Calculated properties

Cu Σ5(310) STGB
functional: LDA (CP2K, on a learned potential's structure, transmission mesh ang: 180)
specific resistance: 0.1488 fΩ m²

C-segregated Σ5(210) boundary in Cu (interstitial position 1)
functional: r²SCAN (CP2K, on a learned potential's structure)
specific resistance: 0.6278 fΩ m²

Ru grain boundary on (11-24) with its tightly packed Ru atom replaced by C
functional: r²SCAN (our DFT code, on a learned potential's structure)
specific resistance: 0.6938 fΩ m²

S-doped Mo Σ17(410) grain boundary (dopants at both the spacious and the tight substitutional site)
functional: LDA (SIESTA, on a learned potential's structure, single-ζ)
specific resistance: 1.006 fΩ m²

model 2 of the Σ17(410) Mo grain boundary
functional: LDA (CP2K, on a learned potential's structure)
specific resistance: 0.8177 fΩ m²

Ru bicrystal boundary on (11-22)
functional: LDA (CP2K, on a learned potential's structure)
specific resistance: 0.3984 fΩ m²

a (20-21) grain boundary in Ru with S for its tight atom
functional: LDA (CP2K, unrelaxed, minimal basis)
specific resistance: 0.4383 fΩ m²

Σ11(113) Mo grain boundary with C segregated to interstitial site 1
functional: r²SCAN (our DFT code, on a learned potential's structure)
specific resistance: 0.9309 fΩ m²

(10-11) grain boundary in Ru with interstitial O at site 2
functional: r²SCAN (our DFT code, on a learned potential's structure)
specific resistance: 0.5623 fΩ m²

Σ9(114) grain boundary in Cu with S in hole 1 and its roomy atom taken out and its tight atom taken out
functional: LDA (SIESTA, on a learned potential's structure, single-ζ)
specific resistance: 0.6641 fΩ m²

coincidence site lattice grain boundary in rhodium (Σ = 17, (410) boundary plane)
functional: LDA (SIESTA, unrelaxed, basis: double-ζ polarised, transmission mesh ang: 130)
specific resistance: 0.415 fΩ m²